Relaxed structures from a DFT study of the etch step (*C)2(*CH)CH + NF2(g) → (*C)2(*CH)C• + NHF2(g) (NF2• taking H) on diamond(100)-(2×1), with one H on each dimer atom

They can include metastable forms, forms that only their symmetry keeps from distorting, and reference structures, such as a clean host or a free molecule. Many lattices were held, and may come from another functional. Learned potentials proposed many of the starting structures, and made any amorphous part.

A slab (128 C, 2 F, 32 H and 1 N atoms, net moment 1 μB), relaxed in r2SCAN+rVV10 with the first 64 atoms held:
163
Lattice="10.0616 0 0 0 10.0616 0 0 0 25" pbc="T T F"
H 0 0.053 6.001
H 2.515 0.054 6
H 5.031 0.055 6
H 7.546 0.054 6
H 0 2.539 6.028
H 2.516 2.54 6.028
H 5.031 2.541 6.029
H 7.546 2.54 6.028
H 0 5.085 6
H 2.516 5.085 6
H 5.031 5.085 6.001
H 7.546 5.085 6
H 0 7.57 6.028
H 2.517 7.57 6.029
H 5.031 7.57 6.028
H 7.544 7.57 6.029
C 0 0.473 7.012
C 2.515 0.473 7.011
C 5.031 0.474 7.012
C 7.546 0.473 7.011
C 0 2.096 7.029
C 2.515 2.097 7.029
C 5.031 2.097 7.03
C 7.546 2.097 7.029
C 0 5.504 7.012
C 2.515 5.504 7.012
C 5.031 5.504 7.012
C 7.546 5.504 7.012
C 0 7.127 7.03
C 2.516 7.127 7.03
C 5.031 7.127 7.029
C 7.546 7.127 7.03
C 1.258 0.11 7.818
C 3.773 0.11 7.818
C 6.288 0.11 7.818
C 8.804 0.11 7.818
C 1.258 2.446 7.843
C 3.773 2.446 7.844
C 6.289 2.446 7.844
C 8.804 2.446 7.843
C 1.258 5.141 7.818
C 3.773 5.141 7.819
C 6.288 5.141 7.819
C 8.804 5.141 7.818
C 1.258 7.477 7.843
C 3.774 7.477 7.843
C 6.288 7.477 7.843
C 8.804 7.477 7.843
C 1.258 3.808 8.638
C 3.773 3.808 8.638
C 6.289 3.808 8.638
C 8.804 3.808 8.638
C 1.258 8.839 8.638
C 3.773 8.839 8.638
C 6.288 8.839 8.638
C 8.804 8.839 8.638
C 1.258 1.258 8.823
C 3.773 1.258 8.823
C 6.288 1.258 8.823
C 8.804 1.258 8.823
C 1.258 6.289 8.823
C 3.773 6.289 8.824
C 6.288 6.289 8.824
C 8.804 6.289 8.823
C 0 3.809 9.563
C 2.515 3.809 9.563
C 5.031 3.809 9.564
C 7.546 3.809 9.563
C 0 8.84 9.563
C 2.516 8.84 9.563
C 5.031 8.84 9.563
C 7.546 8.84 9.563
C 0 1.261 9.675
C 2.515 1.261 9.675
C 5.031 1.261 9.675
C 7.546 1.261 9.675
C 0 6.292 9.675
C 2.515 6.292 9.675
C 5.031 6.291 9.675
C 7.546 6.292 9.675
C 0 2.556 10.457
C 2.515 2.556 10.457
C 5.031 2.556 10.457
C 7.546 2.556 10.457
C 0 7.587 10.456
C 2.515 7.587 10.457
C 5.031 7.587 10.456
C 7.546 7.587 10.456
C 0 0.009 10.568
C 2.515 0.009 10.569
C 5.031 0.009 10.568
C 7.546 0.009 10.568
C 0 5.04 10.569
C 2.515 5.04 10.569
C 5.031 5.04 10.569
C 7.546 5.04 10.569
C 1.258 2.559 11.308
C 3.773 2.559 11.308
C 6.289 2.559 11.308
C 8.804 2.559 11.308
C 1.258 7.59 11.308
C 3.773 7.59 11.308
C 6.288 7.589 11.307
C 8.804 7.589 11.307
C 1.258 0.01 11.494
C 3.773 0.01 11.494
C 6.288 0.01 11.493
C 8.804 0.01 11.493
C 1.258 5.04 11.495
C 3.773 5.04 11.495
C 6.289 5.04 11.495
C 8.804 5.04 11.495
C 1.258 1.372 12.289
C 3.773 1.371 12.289
C 6.288 1.371 12.289
C 8.804 1.371 12.289
C 1.258 3.708 12.313
C 3.773 3.708 12.313
C 6.289 3.708 12.313
C 8.804 3.708 12.313
C 1.258 6.403 12.289
C 3.773 6.403 12.289
C 6.288 6.403 12.289
C 8.804 6.403 12.289
C 1.258 8.739 12.313
C 3.773 8.739 12.312
C 6.288 8.739 12.31
C 8.804 8.739 12.31
C 0 1.723 13.103
C 2.515 1.723 13.103
C 5.031 1.722 13.103
C 7.546 1.722 13.102
C 0 3.345 13.119
C 2.515 3.345 13.119
C 5.031 3.345 13.119
C 7.546 3.345 13.119
C 0 6.754 13.103
C 2.515 6.754 13.103
C 5.031 6.755 13.103
C 7.546 6.756 13.103
C -0.001 8.377 13.118
C 2.516 8.377 13.119
C 5.031 8.377 13.118
C 7.546 8.378 13.114
H -0.001 1.281 14.107
H 2.515 1.281 14.107
H 5.032 1.28 14.107
H 7.546 1.279 14.106
H 0 3.766 14.132
H 2.515 3.766 14.132
H 5.031 3.766 14.132
H 7.546 3.765 14.132
H -0.001 6.313 14.107
H 2.516 6.313 14.107
H 5.031 6.314 14.107
H 7.546 6.317 14.108
H 2.517 8.798 14.132
H 5.03 8.798 14.13
H 7.549 8.807 14.121
H 10.059 8.798 14.131
N 7.469 9.439 16.53
F 6.118 9.581 16.469
F 7.634 8.1 16.689

A slab (128 C, 2 F, 32 H and 1 N atoms, net moment 1 μB), relaxed in r2SCAN+rVV10 with the first 64 atoms held:
163
Lattice="10.0616 0 0 0 10.0616 0 0 0 25" pbc="T T F"
H 0 0.053 6.001
H 2.515 0.054 6
H 5.031 0.055 6
H 7.546 0.054 6
H 0 2.539 6.028
H 2.516 2.54 6.028
H 5.031 2.541 6.029
H 7.546 2.54 6.028
H 0 5.085 6
H 2.516 5.085 6
H 5.031 5.085 6.001
H 7.546 5.085 6
H 0 7.57 6.028
H 2.517 7.57 6.029
H 5.031 7.57 6.028
H 7.544 7.57 6.029
C 0 0.473 7.012
C 2.515 0.473 7.011
C 5.031 0.474 7.012
C 7.546 0.473 7.011
C 0 2.096 7.029
C 2.515 2.097 7.029
C 5.031 2.097 7.03
C 7.546 2.097 7.029
C 0 5.504 7.012
C 2.515 5.504 7.012
C 5.031 5.504 7.012
C 7.546 5.504 7.012
C 0 7.127 7.03
C 2.516 7.127 7.03
C 5.031 7.127 7.029
C 7.546 7.127 7.03
C 1.258 0.11 7.818
C 3.773 0.11 7.818
C 6.288 0.11 7.818
C 8.804 0.11 7.818
C 1.258 2.446 7.843
C 3.773 2.446 7.844
C 6.289 2.446 7.844
C 8.804 2.446 7.843
C 1.258 5.141 7.818
C 3.773 5.141 7.819
C 6.288 5.141 7.819
C 8.804 5.141 7.818
C 1.258 7.477 7.843
C 3.774 7.477 7.843
C 6.288 7.477 7.843
C 8.804 7.477 7.843
C 1.258 3.808 8.638
C 3.773 3.808 8.638
C 6.289 3.808 8.638
C 8.804 3.808 8.638
C 1.258 8.839 8.638
C 3.773 8.839 8.638
C 6.288 8.839 8.638
C 8.804 8.839 8.638
C 1.258 1.258 8.823
C 3.773 1.258 8.823
C 6.288 1.258 8.823
C 8.804 1.258 8.823
C 1.258 6.289 8.823
C 3.773 6.289 8.824
C 6.288 6.289 8.824
C 8.804 6.289 8.823
C 0 3.809 9.563
C 2.515 3.809 9.564
C 5.031 3.809 9.564
C 7.546 3.809 9.563
C 0 8.84 9.563
C 2.516 8.84 9.563
C 5.031 8.84 9.563
C 7.546 8.84 9.563
C 0 1.262 9.675
C 2.515 1.261 9.675
C 5.031 1.262 9.675
C 7.546 1.262 9.675
C 0 6.291 9.675
C 2.515 6.291 9.675
C 5.031 6.29 9.675
C 7.546 6.29 9.675
C 0 2.556 10.457
C 2.515 2.556 10.457
C 5.031 2.556 10.457
C 7.546 2.556 10.457
C 0.003 7.588 10.456
C 2.516 7.587 10.456
C 5.028 7.588 10.456
C 7.546 7.587 10.455
C 0.001 0.01 10.569
C 2.516 0.009 10.569
C 5.03 0.009 10.569
C 7.546 0.01 10.568
C 0 5.039 10.569
C 2.515 5.039 10.569
C 5.03 5.039 10.569
C 7.546 5.039 10.57
C 1.258 2.559 11.309
C 3.773 2.559 11.309
C 6.288 2.559 11.308
C 8.804 2.559 11.308
C 1.259 7.589 11.308
C 3.772 7.589 11.308
C 6.287 7.583 11.304
C 8.805 7.583 11.303
C 1.258 0.01 11.495
C 3.773 0.01 11.495
C 6.288 0.014 11.494
C 8.804 0.014 11.493
C 1.258 5.04 11.495
C 3.773 5.04 11.495
C 6.288 5.038 11.495
C 8.805 5.038 11.495
C 1.258 1.372 12.29
C 3.773 1.372 12.29
C 6.288 1.374 12.289
C 8.804 1.374 12.29
C 1.258 3.707 12.313
C 3.773 3.707 12.314
C 6.288 3.707 12.314
C 8.804 3.707 12.314
C 1.258 6.402 12.289
C 3.772 6.402 12.289
C 6.285 6.399 12.289
C 8.807 6.399 12.289
C 1.259 8.738 12.312
C 3.773 8.738 12.312
C 6.286 8.75 12.318
C 8.806 8.75 12.316
C 7.545 8.348 13.038
C 0 1.723 13.104
C 2.515 1.723 13.104
C 5.031 1.723 13.105
C 7.546 1.723 13.103
C 0 3.345 13.12
C 2.515 3.345 13.12
C 5.031 3.345 13.121
C 7.546 3.346 13.12
C 0.001 6.753 13.104
C 2.515 6.753 13.104
C 5.029 6.753 13.104
C 7.546 6.755 13.101
C 0.004 8.374 13.122
C 2.515 8.376 13.12
C 5.027 8.374 13.124
H 2.516 1.282 14.108
H 5.034 1.281 14.108
H 7.545 1.289 14.11
H 10.06 1.282 14.109
H 0 3.765 14.133
H 2.515 3.765 14.133
H 5.031 3.765 14.133
H 7.546 3.764 14.133
H 2.515 6.312 14.107
H 5.031 6.313 14.108
H 7.547 6.334 14.113
H 10.06 6.315 14.109
H 0.014 8.793 14.134
H 2.516 8.796 14.132
H 5.024 8.791 14.135
H 7.699 8.961 14.649
N 7.86 9.256 15.688
F 6.531 9.55 16.057
F 8.067 7.983 16.252

A slab (128 C, 2 F, 32 H and 1 N atoms, net moment 1 μB), relaxed in r2SCAN+rVV10 with the first 64 atoms held:
163
Lattice="10.0616 0 0 0 10.0616 0 0 0 25" pbc="T T F"
H 0 0.053 6.001
H 2.515 0.054 6
H 5.031 0.055 6
H 7.546 0.054 6
H 0 2.539 6.028
H 2.516 2.54 6.028
H 5.031 2.541 6.029
H 7.546 2.54 6.028
H 0 5.085 6
H 2.516 5.085 6
H 5.031 5.085 6.001
H 7.546 5.085 6
H 0 7.57 6.028
H 2.517 7.57 6.029
H 5.031 7.57 6.028
H 7.544 7.57 6.029
C 0 0.473 7.012
C 2.515 0.473 7.011
C 5.031 0.474 7.012
C 7.546 0.473 7.011
C 0 2.096 7.029
C 2.515 2.097 7.029
C 5.031 2.097 7.03
C 7.546 2.097 7.029
C 0 5.504 7.012
C 2.515 5.504 7.012
C 5.031 5.504 7.012
C 7.546 5.504 7.012
C 0 7.127 7.03
C 2.516 7.127 7.03
C 5.031 7.127 7.029
C 7.546 7.127 7.03
C 1.258 0.11 7.818
C 3.773 0.11 7.818
C 6.288 0.11 7.818
C 8.804 0.11 7.818
C 1.258 2.446 7.843
C 3.773 2.446 7.844
C 6.289 2.446 7.844
C 8.804 2.446 7.843
C 1.258 5.141 7.818
C 3.773 5.141 7.819
C 6.288 5.141 7.819
C 8.804 5.141 7.818
C 1.258 7.477 7.843
C 3.774 7.477 7.843
C 6.288 7.477 7.843
C 8.804 7.477 7.843
C 1.258 3.808 8.638
C 3.773 3.808 8.638
C 6.289 3.808 8.638
C 8.804 3.808 8.638
C 1.258 8.839 8.638
C 3.773 8.839 8.638
C 6.288 8.839 8.638
C 8.804 8.839 8.638
C 1.258 1.258 8.823
C 3.773 1.258 8.823
C 6.288 1.258 8.823
C 8.804 1.258 8.823
C 1.258 6.289 8.823
C 3.773 6.289 8.824
C 6.288 6.289 8.824
C 8.804 6.289 8.823
C 0 3.809 9.563
C 2.515 3.809 9.564
C 5.031 3.809 9.564
C 7.546 3.809 9.563
C 0 8.84 9.563
C 2.516 8.84 9.563
C 5.031 8.84 9.563
C 7.546 8.84 9.563
C 0 1.261 9.675
C 2.515 1.261 9.675
C 5.031 1.261 9.675
C 7.546 1.261 9.675
C 0 6.292 9.675
C 2.516 6.292 9.675
C 5.031 6.292 9.676
C 7.546 6.292 9.675
C 0 2.556 10.456
C 2.515 2.556 10.457
C 5.031 2.556 10.457
C 7.546 2.556 10.456
C 0 7.587 10.456
C 2.516 7.587 10.456
C 5.031 7.587 10.457
C 7.546 7.587 10.456
C 0 0.009 10.568
C 2.516 0.009 10.568
C 5.031 0.009 10.569
C 7.546 0.009 10.568
C 0 5.04 10.569
C 2.515 5.04 10.569
C 5.031 5.04 10.569
C 7.546 5.04 10.569
C 1.258 2.559 11.308
C 3.773 2.559 11.308
C 6.288 2.559 11.308
C 8.804 2.559 11.308
C 1.258 7.59 11.307
C 3.773 7.59 11.308
C 6.289 7.59 11.308
C 8.804 7.59 11.308
C 1.258 0.009 11.493
C 3.773 0.01 11.494
C 6.288 0.01 11.494
C 8.804 0.01 11.493
C 1.258 5.041 11.495
C 3.773 5.041 11.495
C 6.289 5.041 11.495
C 8.804 5.041 11.495
C 1.258 1.371 12.288
C 3.773 1.371 12.289
C 6.288 1.372 12.289
C 8.804 1.371 12.288
C 1.258 3.708 12.313
C 3.773 3.708 12.313
C 6.289 3.708 12.313
C 8.804 3.708 12.313
C 1.258 6.403 12.289
C 3.773 6.403 12.289
C 6.289 6.403 12.29
C 8.804 6.403 12.29
C 1.258 8.739 12.311
C 3.773 8.739 12.312
C 6.288 8.739 12.312
C 8.804 8.739 12.312
C 0 1.722 13.102
C 2.515 1.722 13.103
C 5.031 1.723 13.103
C 7.546 1.723 13.101
C 0 3.345 13.119
C 2.515 3.345 13.119
C 5.031 3.345 13.119
C 7.546 3.345 13.119
C 0 6.755 13.103
C 2.515 6.755 13.103
C 5.031 6.754 13.103
C 7.546 6.754 13.104
C 0.001 8.377 13.116
C 2.515 8.377 13.119
C 5.031 8.377 13.119
C 7.546 8.377 13.118
H 0.003 1.276 14.104
H 2.512 1.28 14.107
H 5.031 1.281 14.107
H 7.544 1.283 14.105
H 0 3.766 14.132
H 2.515 3.766 14.132
H 5.031 3.766 14.132
H 7.547 3.766 14.132
H 0 6.317 14.109
H 2.515 6.314 14.107
H 5.03 6.313 14.107
H 7.547 6.313 14.108
H 0.008 8.802 14.126
H 2.514 8.799 14.131
H 5.03 8.798 14.131
H 7.54 8.798 14.131
N 9.406 9.711 16.393
F 8.186 0.246 16.454
F 9.121 8.401 16.613

A slab (128 C, 2 F, 32 H and 1 N atoms, net moment 1 μB), relaxed in r2SCAN+rVV10 with the first 64 atoms held:
163
Lattice="10.0616 0 0 0 10.0616 0 0 0 25" pbc="T T F"
H 0 0.053 6.001
H 2.515 0.054 6
H 5.031 0.055 6
H 7.546 0.054 6
H 0 2.539 6.028
H 2.516 2.54 6.028
H 5.031 2.541 6.029
H 7.546 2.54 6.028
H 0 5.085 6
H 2.516 5.085 6
H 5.031 5.085 6.001
H 7.546 5.085 6
H 0 7.57 6.028
H 2.517 7.57 6.029
H 5.031 7.57 6.028
H 7.544 7.57 6.029
C 0 0.473 7.012
C 2.515 0.473 7.011
C 5.031 0.474 7.012
C 7.546 0.473 7.011
C 0 2.096 7.029
C 2.515 2.097 7.029
C 5.031 2.097 7.03
C 7.546 2.097 7.029
C 0 5.504 7.012
C 2.515 5.504 7.012
C 5.031 5.504 7.012
C 7.546 5.504 7.012
C 0 7.127 7.03
C 2.516 7.127 7.03
C 5.031 7.127 7.029
C 7.546 7.127 7.03
C 1.258 0.11 7.818
C 3.773 0.11 7.818
C 6.288 0.11 7.818
C 8.804 0.11 7.818
C 1.258 2.446 7.843
C 3.773 2.446 7.844
C 6.289 2.446 7.844
C 8.804 2.446 7.843
C 1.258 5.141 7.818
C 3.773 5.141 7.819
C 6.288 5.141 7.819
C 8.804 5.141 7.818
C 1.258 7.477 7.843
C 3.774 7.477 7.843
C 6.288 7.477 7.843
C 8.804 7.477 7.843
C 1.258 3.808 8.638
C 3.773 3.808 8.638
C 6.289 3.808 8.638
C 8.804 3.808 8.638
C 1.258 8.839 8.638
C 3.773 8.839 8.638
C 6.288 8.839 8.638
C 8.804 8.839 8.638
C 1.258 1.258 8.823
C 3.773 1.258 8.823
C 6.288 1.258 8.823
C 8.804 1.258 8.823
C 1.258 6.289 8.823
C 3.773 6.289 8.824
C 6.288 6.289 8.824
C 8.804 6.289 8.823
C 0 3.809 9.563
C 2.515 3.809 9.563
C 5.031 3.809 9.564
C 7.546 3.809 9.563
C 0 8.84 9.563
C 2.515 8.84 9.563
C 5.031 8.84 9.563
C 7.546 8.84 9.563
C 0 1.261 9.675
C 2.515 1.261 9.675
C 5.031 1.261 9.675
C 7.546 1.261 9.675
C 0 6.292 9.675
C 2.515 6.292 9.675
C 5.031 6.292 9.675
C 7.546 6.292 9.675
C 0 2.556 10.457
C 2.515 2.556 10.456
C 5.031 2.556 10.457
C 7.546 2.556 10.457
C 0 7.587 10.457
C 2.515 7.587 10.456
C 5.031 7.587 10.456
C 7.546 7.587 10.456
C 0 0.009 10.568
C 2.515 0.009 10.568
C 5.031 0.009 10.568
C 7.546 0.009 10.568
C 0 5.04 10.569
C 2.515 5.04 10.569
C 5.031 5.04 10.569
C 7.546 5.04 10.569
C 1.258 2.559 11.308
C 3.773 2.559 11.308
C 6.289 2.559 11.308
C 8.804 2.559 11.308
C 1.258 7.59 11.308
C 3.773 7.59 11.307
C 6.289 7.59 11.308
C 8.804 7.589 11.308
C 1.258 0.01 11.494
C 3.773 0.01 11.494
C 6.289 0.01 11.494
C 8.804 0.01 11.494
C 1.258 5.041 11.495
C 3.773 5.041 11.495
C 6.289 5.041 11.495
C 8.804 5.04 11.495
C 1.258 1.372 12.289
C 3.773 1.371 12.289
C 6.288 1.372 12.289
C 8.804 1.371 12.289
C 1.258 3.708 12.313
C 3.773 3.708 12.313
C 6.289 3.708 12.313
C 8.804 3.708 12.313
C 1.258 6.403 12.29
C 3.773 6.403 12.289
C 6.288 6.403 12.29
C 8.804 6.403 12.29
C 1.258 8.739 12.312
C 3.773 8.739 12.311
C 6.288 8.739 12.312
C 8.804 8.739 12.312
C 0 1.723 13.102
C 2.516 1.723 13.103
C 5.031 1.723 13.103
C 7.546 1.723 13.103
C 0 3.345 13.119
C 2.515 3.345 13.119
C 5.031 3.346 13.119
C 7.546 3.345 13.119
C 0 6.754 13.103
C 2.516 6.755 13.103
C 5.031 6.755 13.103
C 7.546 6.754 13.103
C 0 8.377 13.119
C 2.516 8.377 13.118
C 5.03 8.377 13.117
C 7.546 8.377 13.117
H 0.002 1.281 14.106
H 2.516 1.281 14.106
H 5.031 1.28 14.107
H 7.546 1.281 14.107
H 0 3.766 14.132
H 2.515 3.766 14.132
H 5.031 3.768 14.131
H 7.547 3.766 14.132
H 0 6.313 14.107
H 2.519 6.316 14.109
H 5.03 6.315 14.107
H 7.545 6.314 14.108
H 0 8.798 14.131
H 2.517 8.798 14.131
H 5.023 8.8 14.127
H 7.552 8.798 14.13
F 6.013 7.725 16.41
F 5.68 9.829 16.45
N 6.667 8.902 16.586

A slab (128 C, 2 F, 32 H and 1 N atoms, net moment 1 μB), relaxed in r2SCAN+rVV10 with the first 64 atoms held:
163
Lattice="10.0616 0 0 0 10.0616 0 0 0 25" pbc="T T F"
H 0 0.053 6.001
H 2.515 0.054 6
H 5.031 0.055 6
H 7.546 0.054 6
H 0 2.539 6.028
H 2.516 2.54 6.028
H 5.031 2.541 6.029
H 7.546 2.54 6.028
H 0 5.085 6
H 2.516 5.085 6
H 5.031 5.085 6.001
H 7.546 5.085 6
H 0 7.57 6.028
H 2.517 7.57 6.029
H 5.031 7.57 6.028
H 7.544 7.57 6.029
C 0 0.473 7.012
C 2.515 0.473 7.011
C 5.031 0.474 7.012
C 7.546 0.473 7.011
C 0 2.096 7.029
C 2.515 2.097 7.029
C 5.031 2.097 7.03
C 7.546 2.097 7.029
C 0 5.504 7.012
C 2.515 5.504 7.012
C 5.031 5.504 7.012
C 7.546 5.504 7.012
C 0 7.127 7.03
C 2.516 7.127 7.03
C 5.031 7.127 7.029
C 7.546 7.127 7.03
C 1.258 0.11 7.818
C 3.773 0.11 7.818
C 6.288 0.11 7.818
C 8.804 0.11 7.818
C 1.258 2.446 7.843
C 3.773 2.446 7.844
C 6.289 2.446 7.844
C 8.804 2.446 7.843
C 1.258 5.141 7.818
C 3.773 5.141 7.819
C 6.288 5.141 7.819
C 8.804 5.141 7.818
C 1.258 7.477 7.843
C 3.774 7.477 7.843
C 6.288 7.477 7.843
C 8.804 7.477 7.843
C 1.258 3.808 8.638
C 3.773 3.808 8.638
C 6.289 3.808 8.638
C 8.804 3.808 8.638
C 1.258 8.839 8.638
C 3.773 8.839 8.638
C 6.288 8.839 8.638
C 8.804 8.839 8.638
C 1.258 1.258 8.823
C 3.773 1.258 8.823
C 6.288 1.258 8.823
C 8.804 1.258 8.823
C 1.258 6.289 8.823
C 3.773 6.289 8.824
C 6.288 6.289 8.824
C 8.804 6.289 8.823
C 0 3.809 9.563
C 2.515 3.809 9.564
C 5.031 3.809 9.564
C 7.546 3.809 9.564
C 0 8.84 9.563
C 2.516 8.84 9.563
C 5.031 8.84 9.563
C 7.546 8.84 9.563
C 0 1.261 9.675
C 2.515 1.261 9.675
C 5.031 1.261 9.675
C 7.546 1.261 9.675
C 0 6.292 9.675
C 2.515 6.292 9.675
C 5.031 6.291 9.675
C 7.546 6.292 9.675
C 0 2.556 10.457
C 2.515 2.556 10.457
C 5.031 2.556 10.457
C 7.546 2.556 10.457
C 0 7.587 10.456
C 2.516 7.587 10.457
C 5.03 7.587 10.456
C 7.546 7.587 10.456
C 0 0.009 10.568
C 2.515 0.009 10.569
C 5.031 0.009 10.568
C 7.546 0.009 10.568
C 0 5.04 10.569
C 2.515 5.04 10.569
C 5.031 5.04 10.569
C 7.546 5.04 10.569
C 1.258 2.559 11.308
C 3.773 2.559 11.308
C 6.289 2.559 11.308
C 8.804 2.559 11.308
C 1.258 7.59 11.308
C 3.773 7.59 11.308
C 6.288 7.589 11.307
C 8.804 7.59 11.307
C 1.258 0.01 11.494
C 3.773 0.01 11.494
C 6.288 0.01 11.493
C 8.804 0.01 11.493
C 1.258 5.041 11.495
C 3.773 5.041 11.495
C 6.289 5.041 11.495
C 8.804 5.041 11.495
C 1.258 1.372 12.289
C 3.773 1.372 12.289
C 6.288 1.371 12.289
C 8.804 1.371 12.289
C 1.258 3.708 12.313
C 3.773 3.708 12.313
C 6.289 3.708 12.313
C 8.804 3.708 12.313
C 1.258 6.403 12.289
C 3.773 6.403 12.29
C 6.288 6.403 12.289
C 8.804 6.403 12.289
C 1.258 8.739 12.312
C 3.773 8.739 12.312
C 6.288 8.739 12.309
C 8.804 8.739 12.31
C 0 1.723 13.103
C 2.516 1.723 13.103
C 5.031 1.723 13.103
C 7.546 1.722 13.103
C 0 3.345 13.119
C 2.515 3.345 13.119
C 5.031 3.345 13.119
C 7.546 3.345 13.119
C 0 6.755 13.103
C 2.515 6.754 13.103
C 5.031 6.755 13.103
C 7.546 6.756 13.103
C 0 8.377 13.118
C 2.516 8.377 13.119
C 5.031 8.377 13.118
C 7.545 8.379 13.114
H 0 1.28 14.107
H 2.516 1.281 14.107
H 5.031 1.281 14.107
H 7.547 1.279 14.107
H 0 3.766 14.132
H 2.516 3.766 14.132
H 5.031 3.766 14.132
H 7.546 3.764 14.133
H 2.515 6.313 14.107
H 5.032 6.314 14.108
H 7.546 6.313 14.106
H 10.06 6.314 14.108
H 0 8.799 14.13
H 2.517 8.798 14.131
H 5.034 8.798 14.131
H 7.539 8.813 14.119
N 8.392 7.898 16.391
F 7.048 7.74 16.501
F 8.554 9.245 16.494

A slab (128 C, 2 F, 32 H and 1 N atoms, net moment 1 μB), relaxed in r2SCAN+rVV10 with the first 64 atoms held:
163
Lattice="10.0616 0 0 0 10.0616 0 0 0 25" pbc="T T F"
H 0 0.053 6.001
H 2.515 0.054 6
H 5.031 0.055 6
H 7.546 0.054 6
H 0 2.539 6.028
H 2.516 2.54 6.028
H 5.031 2.541 6.029
H 7.546 2.54 6.028
H 0 5.085 6
H 2.516 5.085 6
H 5.031 5.085 6.001
H 7.546 5.085 6
H 0 7.57 6.028
H 2.517 7.57 6.029
H 5.031 7.57 6.028
H 7.544 7.57 6.029
C 0 0.473 7.012
C 2.515 0.473 7.011
C 5.031 0.474 7.012
C 7.546 0.473 7.011
C 0 2.096 7.029
C 2.515 2.097 7.029
C 5.031 2.097 7.03
C 7.546 2.097 7.029
C 0 5.504 7.012
C 2.515 5.504 7.012
C 5.031 5.504 7.012
C 7.546 5.504 7.012
C 0 7.127 7.03
C 2.516 7.127 7.03
C 5.031 7.127 7.029
C 7.546 7.127 7.03
C 1.258 0.11 7.818
C 3.773 0.11 7.818
C 6.288 0.11 7.818
C 8.804 0.11 7.818
C 1.258 2.446 7.843
C 3.773 2.446 7.844
C 6.289 2.446 7.844
C 8.804 2.446 7.843
C 1.258 5.141 7.818
C 3.773 5.141 7.819
C 6.288 5.141 7.819
C 8.804 5.141 7.818
C 1.258 7.477 7.843
C 3.774 7.477 7.843
C 6.288 7.477 7.843
C 8.804 7.477 7.843
C 1.258 3.808 8.638
C 3.773 3.808 8.638
C 6.289 3.808 8.638
C 8.804 3.808 8.638
C 1.258 8.839 8.638
C 3.773 8.839 8.638
C 6.288 8.839 8.638
C 8.804 8.839 8.638
C 1.258 1.258 8.823
C 3.773 1.258 8.823
C 6.288 1.258 8.823
C 8.804 1.258 8.823
C 1.258 6.289 8.823
C 3.773 6.289 8.824
C 6.288 6.289 8.824
C 8.804 6.289 8.823
C 0 3.809 9.563
C 2.515 3.809 9.563
C 5.031 3.809 9.563
C 7.546 3.809 9.563
C 0 8.84 9.563
C 2.516 8.84 9.563
C 5.031 8.84 9.563
C 7.546 8.84 9.563
C 0 1.261 9.675
C 2.515 1.261 9.675
C 5.031 1.261 9.675
C 7.546 1.261 9.675
C 0 6.292 9.675
C 2.515 6.292 9.675
C 5.031 6.291 9.676
C 7.546 6.292 9.675
C 0 2.556 10.456
C 2.515 2.556 10.457
C 5.031 2.556 10.456
C 7.546 2.556 10.456
C 0 7.587 10.457
C 2.515 7.587 10.457
C 5.031 7.587 10.457
C 7.546 7.587 10.457
C 0 0.009 10.568
C 2.515 0.009 10.569
C 5.031 0.009 10.569
C 7.546 0.009 10.568
C 0 5.039 10.569
C 2.515 5.039 10.569
C 5.031 5.039 10.569
C 7.546 5.039 10.569
C 1.258 2.559 11.308
C 3.773 2.559 11.308
C 6.288 2.559 11.308
C 8.804 2.559 11.308
C 1.258 7.59 11.308
C 3.773 7.59 11.308
C 6.288 7.589 11.308
C 8.804 7.589 11.308
C 1.258 0.009 11.494
C 3.773 0.01 11.494
C 6.288 0.01 11.494
C 8.804 0.01 11.494
C 1.258 5.04 11.495
C 3.773 5.04 11.494
C 6.289 5.04 11.494
C 8.804 5.04 11.494
C 1.258 1.371 12.289
C 3.773 1.371 12.288
C 6.289 1.371 12.288
C 8.804 1.371 12.288
C 1.258 3.707 12.313
C 3.773 3.707 12.313
C 6.289 3.707 12.313
C 8.804 3.707 12.313
C 1.258 6.402 12.289
C 3.773 6.402 12.289
C 6.288 6.402 12.289
C 8.804 6.402 12.289
C 1.258 8.739 12.312
C 3.773 8.739 12.313
C 6.288 8.739 12.312
C 8.804 8.739 12.313
C 0 1.722 13.102
C 2.516 1.722 13.102
C 5.031 1.722 13.102
C 7.546 1.722 13.102
C 0 3.344 13.12
C 2.516 3.345 13.119
C 5.031 3.344 13.12
C 7.546 3.345 13.119
C 0 6.754 13.103
C 2.515 6.754 13.103
C 5.031 6.753 13.102
C 7.546 6.753 13.102
C 0 8.376 13.119
C 2.515 8.377 13.119
C 5.031 8.376 13.119
C 7.546 8.375 13.117
H 2.516 1.28 14.105
H 5.031 1.28 14.106
H 7.547 1.283 14.105
H 10.061 1.279 14.106
H 2.516 3.765 14.132
H 5.032 3.762 14.134
H 7.546 3.765 14.132
H 10.06 3.761 14.134
H 0 6.312 14.107
H 2.515 6.312 14.107
H 5.029 6.308 14.104
H 7.546 6.313 14.107
H 0.001 8.798 14.132
H 2.515 8.797 14.132
H 5.031 8.798 14.132
H 7.547 8.793 14.131
F 6.429 0.319 16.44
F 8.557 0.262 16.383
N 7.477 9.539 16.639
